Computed values

[Boltzmann equation in r2SCAN] Er4O4S3 in Amm2: share of the lattice thermal conductivity that is tunnelling between modes at 300 K by the Boltzmann equation in r2SCAN = 3.42 %, ratio of the best direction's lattice thermal conductivity to the worst's at 300 K by the Boltzmann equation in r2SCAN = 2.75, lattice thermal conductivity in its worst direction at 300 K by the Boltzmann equation in r2SCAN = 3.56 W/(m K), mean width of the phonons, as a share of their frequency, in r2SCAN at 300 K = 1.4 %, mean lattice thermal conductivity in r2SCAN at 300 K = 7.03 W/(m K)